DFT results

Within r2SCAN+rVV10, Pca2₁ HfO$_2$ with 6.25% Al on cation sites, compensated by vacancies on 1.56% of O sites ((001) film at 0% biaxial strain, one quasi-random Hf30Al2O63 cell, uniform polarization reversal with oxygen crossing the cation planes, through Pbcm) is found to have a mean travel of the anions relative to the cations of 0.744 Å and an effective charge of an anion over its travel of -2.03 e. A Si dangling bond (backed by three Si, a model of the Pb1 centre) near the interface of interface between Si$_4$O$_5$N$_2$ and Si(001) (1.0 Å into the Si from interface 2, total charge +1, reaction: Si-H + H in a bond of the channel → bare Si + H2) was studied in HSE06 hybrid DFT (remark: one path at one site in one model; the H2 is bound to the site; this method missed its lab check), where its reverse barrier equals 0.49 eV. AlMe3 adsorbed on bare monoclinic WO3(001) (coverage 0.92 per nm², reacted: split into AlC2H6 (on O) and CH3 (on O), 1 Al-C bond opened) was studied in RPBE-D3//r2SCAN+rVV10 (remark: not checked against measurements; electrons probably enter the slab's conduction band, so it's sensitive to the cell and method; counts from the monomer, though the vapour can be largely dimers; other products may be lower), where its reactive adsorption energy from the gas (negative if exothermic) equals -1.84 eV. Within optB88-vdW//r2SCAN+rVV10, the reaction [C5H7O2]* + MoO2Br2 → Br* + [C5H7O2]MoO2Br at a full inhibitor layer of acetylacetone (enol) (bound by Hacac + NH2* → C5H7O2* + NH3; 3.4 per nm²) on amorphous Si$_3$N$_4$ surface with 4.3 NH$_2$ nm⁻² and 4.3 NH nm⁻² (1.16 nm² cell) (remark: not checked against measurements; its edge-sharing tetrahedra may be unusually reactive; one patch of a glass that a learned potential made; the slab has a lower form) is found to have a reaction energy (from the separated reactants to the adsorbed products) of -0.75 eV and a reaction energy (from the separated reactants to the separated products) of 0.33 eV. Within r2SCAN meta-GGA, a Ga atom (bonded to 4 O at 1.84 to 1.89 Å) in InGaZnO$_4$ (amorphous, quench rate = 270 K/ps) (defect-free, quenched sample 8) (remark: such values missed their lab check; a learned potential made the glass) is found to have a quadrupole coupling C_Q of ⁷¹Ga of 17.6 MHz and a field-gradient asymmetry η of 0.15. Within GGA-PBEsol, randomly placed Ni vacancies in NiSi in Pnma (6.2 per 100 lattice sites, or 12% of the Ni sites) (remark: a cell changed shape, which a film might not allow) is found to have a typical distance from Ni to the nearest Ni of 2.62 Å, a typical distance from Ni to the nearest Si of 2.26 Å and a typical distance from Si to the nearest Si of 2.60 Å. Within transition-state theory on optB88-vdW//r2SCAN+rVV10, bis(ethylcyclopentadienyl)ruthenium adsorbed on a full inhibitor layer of benzotriazole (bound by benzotriazole + OH* → C6H4N3* + H2O; 2.1 per nm²), less one molecule per cell, on amorphous SiO2 with 4.1 OH per nm² (1.45 nm² cell, gas at 10 Pa) (remark: not checked against measurements; a better pose may have been missed; one patch of a glass that a learned potential made; the reference layer relaxed to a lower form; the slab has a lower form; with estimated vibrations) is found to have a log10 of the equilibrium fractional coverage by the intact molecule, ignoring reactions (250 °C) of -4.0. Within TASK on r2SCAN+rVV10 geometries, a wurtzite-phase AlN(0001) layer between two tantalum (110) contacts held at the same potential (8 cation planes thick, bcc Ta strained to fit the film, abrupt single-domain model) (remark: the same calculation in r2SCAN+rVV10 missed its lab check; includes any change in the interface's bonding) is found to have a change in the electron barrier on polarization switching (pointing away from the electrode minus toward it) of -0.80 eV. A C atom (bonded to H, 2 C and Zr) of intact adsorbed ZrCp(NMe2)3 on clean (0001) face of Al$_2$O$_3$ in the alpha phase (coverage 0.73 per nm²) was studied in PBEsol ΔSCF on r2SCAN+rVV10 geometries (remark: its lab check passed, but had no case like this; partly dissociated, with a bond stretched by over 18%; at best metastable, as a reacted form is lower), where its core-level C 1s binding energy (from the vacuum level of the adsorbate-free surface, calibrated to one measured line) equals 289.45 eV. Within r2SCAN meta-GGA, layered hexagonal (held flat) GaN with Sc on 33.3% of the cation sites (clamped to the wurtzite phase's (0001) plane at +2% biaxial strain, one quasi-random Ga32Sc16N48 cell) (remark: not checked against measurements) is found to have a lattice constant a of 3.371 Å and a lattice constant c of 4.719 Å. Within GGA-PBEsol, vacancy-compensated Ga-doped zinc-blende Zn$_{0.67}$Mg$_{0.33}$O (Ga on 12.5% and vacancies on 6.25% of cation sites) (stress-free, one quasi-random Zn23Mg16Ga6O48 cell) (remark: not checked against measurements) is found to have a lattice constant a of 4.552 Å. Within one-shot HSE06 on r2SCAN+rVV10 orbitals and geometries, a free-standing (001) film of 6 cation layers cut from polar orthorhombic (Pca21) Hf0.5Zr0.5O2 (polar axis c, Hf and Zr in alternate planes, with 1 × (O replaced by 2 Cl) on each face per 26 Å² cell, faces named by its polarization as cut) (remark: not checked against measurements; the film left that phase as it relaxed, and what it became depends on the search) is found to have an excess energy per surface area (mean of both faces, relative to the crystal and free HCl and H2O at 0 K) of 0.980 J/m² and an energy relative to the bulk monoclinic (P21/c) phase and free HCl and H2O at 0 K of 336.4 meV per cation. Within r2SCAN+rVV10, an m-HfO$_2$ (011) slab in vacuum (P21/c, 7 cation layers) (bare) (remark: not checked against measurements) is found to have a surface energy (mean of both faces) of 2.15 J/m², an energy relative to the bulk monoclinic (P21/c) phase of 715.3 meV per cation and a magnitude of the difference between its faces' vacuum levels of 0.49 eV. Within PBEsol (partly with r2SCAN force constants) + T-matrix and Boltzmann transport, Ir on C's site in C in Fd-3m (charge +1, no free-carrier scattering, 1e20 defects/cm³) (remark: the same calculation in r2SCAN missed its lab check on dopants that give free carriers; from a small supercell, whose images affect the defect strongly) is found to have a lattice thermal conductivity at 300 K (free paths limited by boundaries to 20 nm) of 65.0 W/(m K), a lattice thermal conductivity at 300 K (free paths limited by boundaries to 100 nm) of 180 W/(m K) and a lattice thermal conductivity at 300 K (free paths limited by boundaries to 1000 nm) of 342 W/(m K). Within r2SCAN meta-GGA, an O atom (bonded to 3 Ga; 2.90 Å from the defect) at an O vacancy (charge +2; the missing O was bonded to 1 In and 2 Ga; nearest metals Ga at 2.0 Å, In at 2.4 Å, Ga at 2.5 Å, Ga at 3.4 Å and Ga at 3.7 Å) in indium gallium oxide (amorphous, 1 In per 5 Ga) (remark: such values missed their lab check; a learned potential made the glass; the structure isn't a minimum in HSE06; includes a lasting rearrangement of the glass) is found to have a quadrupole coupling C_Q of ¹⁷O of 5.34 MHz and a field-gradient asymmetry η of 0.52. Within transition-state theory on r2SCAN+rVV10 (no better than guessing on published processes), the initial uptake of (cyclopentadienyl)tris(dimethylamido)hafnium after the inhibitor bis(dimethylamino)dimethylsilane (100 Pa; a layer with a one-molecule gap in each cell wherever it stays) on clean copper (111) versus OH-terminated amorphous HfO$_2$ (6.7 OH/nm²) (precursor at 10 Pa) (remark: this method missed its lab check on sticking probabilities; first steps on ideal surfaces, not a film's selectivity; one patch of a glass that a learned potential made; this approach missed its lab check on selectivity; uptake on Cu(111) may be too high; uptake on HfO2 is rough) is found to have a log10 of the uptake rate on Cu(111) over that on HfO2 (150 °C) of 0.8, a log10 of the uptake rate on Cu(111) over that on HfO2 (250 °C) of 2.6 and a log10 of the uptake rate on Cu(111) over that on HfO2 (350 °C) of 3.3. the elementary step AlH(CH$_3$)Cl* → AlH(CH$_3$)* + Cl* on the Al-terminated (110) surface of γ-TiAl was studied in rev-vdW-DF2 (remark: this method missed its lab check), where its activation barrier from the adsorbed reactant equals 0.22 eV and its energy of the transition state relative to the gas-phase reactant equals -1.56 eV. the gas-phase dissociative electron attachment e⁻ + ZrOBr → ZrO + Br⁻ was studied in r2SCAN-D4//ωB97X-D3(BJ) (remark: not checked against measurements; a ground state's spin is unsure), where its thermochemical threshold energy at 0 K equals 1.01 eV. A defect pair of a substitutional C atom and a N interstitial defect in Si (charge -1) was studied in r2SCAN meta-GGA (remark: such values missed their lab check; one k-point can split like atoms by about 0.3 eV; the frozen core may make Si's shifts 10 to 20% too large), where its initial-state Si 2p binding-energy shift from the perfect crystal (mean over 2 atoms 3.8 Å from the defect's centre) equals -0.61 eV, its initial-state Si 2p binding-energy shift from the perfect crystal (one atom 4.4 Å from the defect's centre) equals -0.23 eV, its initial-state Si 2p binding-energy shift from the perfect crystal (one atom 4.9 Å from the defect's centre) equals -0.47 eV and its initial-state Si 2p binding-energy shift from the perfect crystal (one atom 5.0 Å from the defect's centre) equals -0.28 eV. Within transition-state theory with Eckart tunneling on PBE0-D3(BJ)//ωB97X-D3(BJ), the gas-phase ligand exchange Ir(C2H4)2Cp + AlH3 → IrH(C2H4)2 + AlH2Cp (remark: not checked against measurements; one step's saddle wasn't found in DFT) is found to have a log10 of the rate constant in cm³ molecule⁻¹ s⁻¹ (100 °C, high-pressure limit) of -20.7, a log10 of the rate constant in cm³ molecule⁻¹ s⁻¹ (200 °C, high-pressure limit) of -17.8, a log10 of the rate constant in cm³ molecule⁻¹ s⁻¹ (300 °C, high-pressure limit) of -16.6 and a log10 of the rate constant in cm³ molecule⁻¹ s⁻¹ (400 °C, high-pressure limit) of -16.0. Within transition-state theory on r2SCAN+rVV10, the reaction MoOCl4 → MoOCl3* + Cl* at a full inhibitor layer of acetylacetone (enol) (bound by Hacac → C5H7O2* + ½ H2; 3.4 per nm²), less one molecule per cell, on pristine TiN(100) (1.78 nm² cell, gas at 10 Pa) (remark: not checked against measurements; from a constrained structure, not a true saddle; its electronic state is in doubt; the product can fall back, so it assumes a further step that takes 1 s; with estimated vibrations) is found to have a log10 of the net rate per site in s⁻¹, ignoring competing reactions (250 °C) of 1.4, a log10 of the net rate per site in s⁻¹, ignoring competing reactions (400 °C) of 1.2 and a log10 of the net rate per site in s⁻¹, ignoring competing reactions (550 °C) of 1.1. Within r2SCAN meta-GGA, Ir in Fm$\bar{3}$m (in tension along [100], other stresses relaxed) (remark: past the first instability in r2SCAN) is found to have a lowest phonon frequency (over a small supercell's wavevectors without the translations, negative if imaginary, at 12.5% tensile strain) of -1.88 THz, a lowest phonon frequency (over a small supercell's wavevectors without the translations, negative if imaginary, at 15% tensile strain) of -2.80 THz and a lowest phonon frequency (over a small supercell's wavevectors without the translations, negative if imaginary, at 17.5% tensile strain) of -3.34 THz. Within r2SCAN meta-GGA, Al in Fm$\bar{3}$m (in compression along [110], other stresses relaxed) is found to have a transverse strain (along [001], at 12% compressive strain) of 4.6 %. the reactant complex of the gas-phase insertion ScCl3 + SiCl2 → Sc(SiCl3)Cl2 (singlet) was studied in ωB97M-V//ωB97X-D3(BJ) (remark: not checked against measurements), where its enthalpy at 298 K relative to the separated reactants equals -119.8 kJ/mol.